First-principles data

r²SCAN ΔSCF run on amorphous InGaZnO4 of low density (5.53 g/cm³), Ga atom (with a share of the trapped electrons; neighbours O at 1.85, 1.86 and 1.88 Å; nearest metal In at 2.69 Å; 1.16 Å from the defect) at an O vacancy (charge 0; the missing O was bonded to 2 In and 1 Ga; nearest metals Ga at 1.2 Å, In at 1.8 Å, In at 2.6 Å, Ga at 3.3 Å and Zn at 3.6 Å) (remark: not checked against measurements; a learned potential made the glass) finished: Ga 2p core-level binding energy shift relative to the Ga average in the defect-free film = -0.81 eV
r²SCAN ΔSCF run on Ga2O3 (amorphous), Ga atom (neighbours O at 1.80, 1.86, 1.87 and 1.87 Å; nearest metal Ga at 2.99 Å; 2.43 Å from the defect) at interstitial H (charge +1; as a hydroxyl; nearest metals Ga at 2.4 Å, Ga at 2.4 Å, Ga at 2.7 Å, Ga at 2.7 Å and Ga at 2.7 Å) (remark: not checked against measurements; a learned potential made the glass; without the cell's charged background, about 0.2 eV higher per unit of positive charge) finished: Ga 2p core-level binding energy shift relative to the Ga average in the defect-free film = 0.20 eV